Task: estimate the PBE0-D3(BJ)//ωB97X-D3(BJ) result for the gas-phase dissociative ionization e⁻ + PGMEA → CH3OCH2CHCH3⁺ (rearranged) + OAc + 2 e⁻ (parent molecule: 1-methoxy-2-propyl acetate).
Answer: thermochemical onset at 0 K 9.58 eV

Q: What does r2SCAN + Boltzmann transport with a constant mean free path give for TlCu6S4 (space group No. 139) (r²SCAN geometry) (remark: not checked against measurements)?
A: The three-axis-averaged transverse orbital Δρ/ρ(0) at Bℓ = 100 T nm (ℓ the mean free path) is 3.0 %, the three-axis-averaged transverse orbital Δρ/ρ(0) at Bℓ = 1000 T nm (ℓ the mean free path) is 96 %, the orbital LMR at B × MFP = 100 T nm (mean of three axes) is 0.92 % and the orbital LMR at B × MFP = 1000 T nm (mean of three axes) is 24 %.

Task: estimate the LAK on r2SCAN geometries result for an O atom (bonded to 3 Ga at 1.85 to 1.91 Å) (the higher in coupling of 2 such) in a-Ga2O3 (melt-quench model no. 1, without defects) (remark: such values missed their lab check; a learned potential made the glass).
Answer: nuclear quadrupole coupling constant C_Q of ¹⁷O 5.31 MHz

Q: What does r2SCAN give for an O atom (bonded to 1 In, 1 Ga and 1 Zn at 1.84 to 2.04 Å) in amorphous InGaZnO4 of low density (4.75 g/cm³) (defect-free, quenched sample 4) (remark: such values missed their lab check; a learned potential made the glass)?
A: The nuclear quadrupole coupling constant C_Q of ¹⁷O is 4.93 MHz and the asymmetry parameter of the nuclear quadrupole interaction is 0.45.

Q: What does optB88-vdW//rev-vdW-DF2 give for pyrite-type PtP2 (space group No. 205) (remark: not checked against measurements)?
A: The ΔfH at T = 298 K, harmonic, referenced to Pt(s) + black P is -0.683 eV atom⁻¹.

Task: estimate the ωB97M-V/C-PCM//B3LYP-D4 result for the aqueous-phase reaction in which HO2⁻ oxidizes the Ge-Ge bond of the germanium model cluster GeH2(OH)-GeH3 (3 extra explicit H2O, [etchant] = 1 M, multistep oxidation, not the lowest path found) (remark: this method missed its lab check; rough, as a constrained structure stands in for a saddle; ωB97M-V's barriers for Ge and SiGe are far above those from measured etch rates).
Answer: ΔG‡ at 25 °C (maximum rise in G from the reactants or any prior minimum) 77.3 kJ mol⁻¹

Task: estimate the transition-state theory with Eckart tunneling on PW6B95-D3(BJ)//ωB97X-D3(BJ) result for SiH2Cl2 + Si2Cl6 → SiH2ClSiCl3 + SiCl4 (silylation, gas phase) (remark: not checked against measurements).
Answer: log₁₀[k∞(100 °C)/(cm³ molec⁻¹ s⁻¹)] -49.9, log₁₀[k∞(200 °C)/(cm³ molec⁻¹ s⁻¹)] -42.6, log₁₀[k∞(300 °C)/(cm³ molec⁻¹ s⁻¹)] -37.7 and log₁₀[k∞(400 °C)/(cm³ molec⁻¹ s⁻¹)] -34.3

Q: What does HSE06 give for interstitial nitrogen (N_i) diffusion in 3C-SiC (path: the lowest for long-range travel, charge +1) (remark: a change of spin could lower the barrier; not checked against measurements)?
A: The lowest eigenvalue of the saddle-point elastic dipole tensor relative to the orientation-averaged ground state (positive for lattice expansion) is -11.9 eV, the intermediate principal component of the activation elastic dipole, saddle point minus orientation-averaged ground state (positive if it expands the crystal) is -3.9 eV and the largest eigenvalue of ΔPij = Pij(saddle) − ⟨Pij(ground state)⟩ averaged over orientations (positive for lattice expansion) is 9.1 eV.

Q: What does LDA give for wurtzite ZnO with Se on 8.33% of the anion sites (stress-free, Zn48O44Se4 cell, single domain) (remark: the same calculation in r2SCAN+rVV10 missed its lab check)?
A: The 33 component of the piezoelectric strain tensor d is 11.3 pm/V, the 31 component of the piezoelectric strain tensor d is -5.8 pm/V, the 15 component of the piezoelectric strain tensor d is -13.4 pm/V and the effective piezoelectric coefficient d33,f of a clamped film along c is 5.64 pm/V.

Q: What does PBEsol on HSE06 geometries give for a Ti_Si-Vac_N pair in beta-Si3N4 (net charge 0, electron spin 1/2, host N site with 3 bonds to Si averaging 1.73 Å, symmetry close to Cs)?
A: The total net spin on nitrogen atoms is 0.20 electrons, the total net spin on silicon atoms is 0.27 electrons and the total net spin on titanium atoms is 0.53 electrons.

Q: What does DD-RSH-CAM give for the Ta_Y defect in cubic Y2O3 (space group No. 206) (Wyckoff position 24d, coordinated by 6 O at an average distance of 2.28 Å)?
A: The highest stable charge state is 2 e.

Q: What does RPBE ΔSCF on r2SCAN+rVV10 geometries give for an S atom (bonded to H and C) of gaseous ethanethiol (EtSH) (free molecule)?
A: The S 2p3/2 core ionization energy (vacuum-level reference, calibrated using one measured peak) is 169.16 eV and the S 2p3/2 core-level shift with respect to S bound to 2 H atoms in gaseous H2S is -1.04 eV.

Task: estimate the transition-state theory on PBEsol result for Rh/Rh(111), single adatom at an A-type step with alternating Rh and W edge atoms (remark: the same calculation in r2SCAN+rVV10 missed its lab check on barriers; the added element's arrangement is assumed).
Answer: adatom jump rate per path on the terrace at 25 °C 5.9e+07 s⁻¹, adatom jump rate per path on the terrace at 100 °C 5e+08 s⁻¹, adatom jump rate per path on the terrace at 250 °C 5.6e+09 s⁻¹ and adatom jump rate per path on the terrace at 400 °C 2.1e+10 s⁻¹

Q: What does PBEsol + Boltzmann transport with a constant relaxation time give for monoclinic CoGe (space group C2/m) (r2SCAN structure, axes b < c < a) (remark: the same calculation in r2SCAN missed its lab check on Hall coefficients for a constant mean free path; so anisotropic that a polycrystal's value can lie far from the mean)?
A: The orientationally averaged weak-field ordinary Hall coefficient at 295 K is 0.530 ×10⁻¹⁰ m³/C.

Task: estimate the r2SCAN on r2SCAN+rVV10 geometries result for a C atom (bonded to 3 H and N, and to Mo of the surface) of intact adsorbed Ta(NMe2)5 on clean Mo(110) surface (surface coverage 0.89 nm⁻²) (remark: partly dissociated, with a bond stretched by over 18%; at best metastable, as a reacted form is lower).
Answer: net Bader charge of the carbon atom in the ground state 0.22 e, Q_Bader of C (final state, incl. core-hole charge) -0.83 e and Bader electrons gained by the adsorbate upon core-hole creation (overestimates the charge transfer) 0.66

Task: estimate the r2SCAN result for H_i near the SiO2/4H-SiC(1-100) interface (host a-SiO2, depth from interface 2: 5.6 Å, bonded neighbors: 1 O at q = +1, 1 Si at q = -1) (remark: one site in one model; the same calculation in HSE06 missed its lab check).
Answer: +1/-1 CTL referenced to the 4H-SiC VBM 1.70 eV